melt-quenched amorphous InGaZnO4 (quench rate 270 K/ps), O atom (bonded to 2 In and 1 Ga at 1.88 to 2.24 Å), non-defective cell, melt-quench realization 1 by LAK on r2SCAN geometries (remark: such values missed their lab check; a learned potential made the glass; the sign means little, as η is near 1) → C_Q(¹⁷O) -2.67 MHz
amorphous In-Ga-Zn oxide (In:Ga:Zn = 1:3:2), O atom (neighbours Ga at 1.92 Å (which has 4 O), Ga at 1.97 Å (4 O), In at 2.18 Å (5 O); 2.51 Å from the defect) at an O vacancy (charge +2; the missing O was bonded to 1 In and 2 Ga; nearest metals Ga at 2.3 Å, In at 2.3 Å, Ga at 2.8 Å, Ga at 3.2 Å and Ga at 3.2 Å) by r²SCAN (remark: such values missed their lab check; a learned potential made the glass) → C_Q(¹⁷O) 6.17 MHz, electric field gradient asymmetry parameter 0.56